Calculated properties

MACE-MPA-0 (machine-learned potential) predicts that P substituting for C in Si3C2Ge (space group I-4m2) (1 in 10) has a ΔE_sub of 0.98 eV.
SevenNet-l3i5 (machine-learned potential) gives F substituting for O (F(O)) in ilmenite-type LiAsO3 (1 of 24 replaced) a ΔE_sub of -0.74 eV.
PET-OMat-S (machine-learned potential) gives Co substituting for Ir in C15 YIr2 (space group Fd-3m) (1 in 16) a ΔE_sub of 0.77 eV.
MACE-MPA-0 (machine-learned potential) predicts that Pb substituting for Al (next to 1 As and 3 P) in Al3P2As (space group Imm2) (1 in 15) has a ΔE_sub of 2.18 eV.
r2SCAN+rVV10 gives C substituting for N (C(N)) (next to 4 Ga) in Ga5AlN3P3 (space group P3m1) (1 of 12 replaced) a ΔE_sub of 1.34 eV.
SevenNet-l3i5+D3(BJ) (machine-learned potential) predicts that Si substituting for Al (Si(Al)) (site 2 of 4) in ordered In0.25Ga0.25Al0.5N (space group Cm) (1 of 8 replaced) has a ΔE_sub of 0.90 eV.
PET-OMat-S (machine-learned potential) gives Al substituting for Si (Al(Si)) in orthorhombic tridymite (SiO2) (space group C2221) (1 of 12 replaced) a ΔE_sub of 1.74 eV.
LDA predicts that Ga substituting for Si (Ga(Si)) (site 3 of 5) in ordered Ge0.375Si0.625 (space group P3m1) (1 of 20 replaced) has a ΔE_sub of 0.25 eV.
r²SCAN predicts that Mn substituting for Fe in C15 HfFe2 (space group Fd-3m) (1 in 16) (remark: doubtful: it includes the strain energy of another functional's geometry) has a ΔE_sub of 0.17 eV.
GGA-PBE gives Bi substituting for Te (Bi(Te)) in Pb3SSeTe (space group P3m1) (1 of 4 replaced) a ΔE_sub of 1.71 eV.
LAK gives S substituting for N (S(N)) (next to 6 Zr) in ordered Hf0.25Zr0.75N (space group Pm-3m) (1 of 32 replaced) (remark: doubtful: it includes the strain energy of another functional's geometry) a ΔE_sub of 2.44 eV.
rev-vdW-DF2 gives Sb substituting for W (Sb(W)) in ordered W0.5Mo0.5SeTe (space group P3m1) (1 of 4 replaced) a ΔE_sub of 3.37 eV.